DFT results

crystal  system  functional  remark  energy relative to the polar phase [meV per 4-atom cell]
2D SnGeSeTe sheet with the SnS prototype structure, Ge and Te on the upper face and Sn and Se on the lower face  polar displacement along the cell diagonal, own relaxed lattice  r2SCAN meta-GGA  not checked against measurements  31.49